DFT results

PbY<sub>2</sub>O in P4/nmm was studied in r2SCAN meta-GGA, where its density equals 7.43 g/cm³, its energy above competing phases equals 21 meV/atom, its cohesive energy equals 5.51 eV/atom and its states at Fermi level equals 0.19 per eV per atom.
Within r2SCAN+rVV10, FeBi<sub>2</sub>O<sub>6</sub> in P321 is found to have a density of 8.23 g/cm³ and a cohesive energy of 4.27 eV/atom.
Within r2SCAN meta-GGA, half-Heusler FeTiSb is found to have a density of 6.93 g/cm³, an energy above competing phases of 21 meV/atom, a cohesive energy of 4.31 eV/atom and a states at Fermi level of 0.40 per eV per atom.
Mo<sub>54</sub>O in P-4m2 (no spin) was studied in r2SCAN meta-GGA, where its density equals 10.11 g/cm³, its cohesive energy equals 5.58 eV/atom and its states at Fermi level equals 0.58 per eV per atom.
HgTi in P4/mmm was studied in r2SCAN meta-GGA, where its density equals 11.09 g/cm³, its energy above competing phases equals -29 meV/atom, its cohesive energy equals 2.70 eV/atom and its states at Fermi level equals 0.67 per eV per atom.
Within r2SCAN meta-GGA, GaFe<sub>8</sub> in I4/mmm is found to have a density of 7.96 g/cm³, an energy above competing phases of 18 meV/atom, a cohesive energy of 4.50 eV/atom and a states at Fermi level of 0.54 per eV per atom.
NiZnGeO<sub>4</sub> in Imma was studied in r2SCAN+U, where its density equals 6.09 g/cm³ and its energy above competing phases equals 49 meV/atom.
InMn<sub>7</sub>N<sub>2</sub> in Fm-3m was studied in r2SCAN meta-GGA, where its density equals 6.80 g/cm³, its energy above competing phases equals 17 meV/atom, its cohesive energy equals 3.76 eV/atom and its states at Fermi level equals 0.43 per eV per atom.